DFT results

Task: estimate the HSE06 result for silicon on the germanium site (site 1 of 3) in Ti3Nb3Ge4 (space group C2) (1 in every 12 substituted).
Answer: electronic density of states near the Fermi level (within about 0.4 eV) 0.292 states/eV per atom

Q: What does PBEsol give for the (010) surface of Hf2Zr2NbN5 (space group Imm2) (4.5 Å film)?
A: The surface energy σ is 1.60 J/m2.

Q: What does r²SCAN+SOC give for hafnium on the zirconium site in ZrMoAl6 (space group P4/mmm) (1 in every 4 substituted)?
A: The substitution energy E_sub is 0.29 eV.

Q: What does DD-r²SCANH give for arsenic on the copper site in wurtzite-stannite copper zinc silicon selenide (1 in every 8 substituted)?
A: The calculated maximum gap around the Fermi energy is 1.596 eV and the calculated HOMO-LUMO energy gap ΔE_HL is 1.596 eV.
As measured, undoped Cu2ZnSiSe4 (orthorhombic, wurtzite-derived, Pmn21) has a band gap of 2.2 eV.

Q: What does PBEsol+U give for zinc on the aluminum site (site 2 of 2) in InAlO3 (space group R3) (1 in every 8 substituted)?
A: The calculated maximum gap around the Fermi energy is 2.331 eV and the calculated HOMO-LUMO energy gap ΔE_HL is 0.000 eV.

Task: estimate the r2SCAN result for a neutral Ba vacancy (next to 3 Ag) in Ba8AuAg3 (space group R-3m) (24-atom cell, from the pure elements).
Answer: ΔE_f 1.37 eV

Q: What does PBEsol give for a (100)-oriented surface of BaMgZnGa2 (space group I-4m2) (4.5-Å-thick slab)?
A: The work function Φ is 2.81 eV.

Q: What does r2SCAN give for a (110) film of Zr2Al3 (about 9 Å thick ({210} on the underlying cubic axes), with Ga for the outermost Al)?
A: The work function Φ is 3.66 eV.

Q: What does r2SCAN give for Sc6ZnBi2 (space group P-62m)?
A: The formation enthalpy is -0.52 eV atom⁻¹.

Q: What does HSE06 give for silicon on the gallium site in Sr5Ga2Bi (space group Fmmm) (1 in every 8 substituted)?
A: The electronic density of states near the Fermi level (within about 0.4 eV) is 0.647 states/eV per atom.

Q: What does mBEEF give for W5Ag (space group Cmmm)?
A: The electronic density of states near the Fermi level (within about 0.2 eV) is 0.863 states/eV per atom.

Q: What does r²SCAN+D3(BJ) give for a free-standing 2D crystal of HfVS2Se2 (space group Pm) (1 layer thick)?
A: The nearest-neighbor distance averaged over all atoms is 2.469 Å, the geometric thickness (center to center of the outermost atoms) is 3.058 Å, the lattice parameter along the a axis is 3.525 Å and the b-axis lattice constant is 6.108 Å.

Task: estimate the HSE06 result for a neutral nitrogen interstitial defect in CsCl-type CaPd (Ca-rich environment, 32 atoms per supercell) (remark: doubtful: it includes the strain energy of another functional's geometry).
Answer: ΔE_f 0.06 eV

Task: estimate the optB86b-vdW result for a neutral Pt vacancy in YScRhPt (space group P4mm) (32-atom cell, from the pure elements) (remark: doubtful: it includes the strain energy of another functional's geometry).
Answer: ΔE_f 2.32 eV

Task: estimate the WC result for a (110)-oriented surface of Na3LiWO5 (space group P-1) (8.7-Å-thick slab).
Answer: electron affinity χ 1.38 eV

Task: estimate the r²SCAN+SOC result for a (11-20)-oriented surface of AuInBi (space group P6_3mc) (9.0-Å-thick slab).
Answer: electronic density of states near the Fermi level (within about 0.2 eV) 0.317 states/eV per atom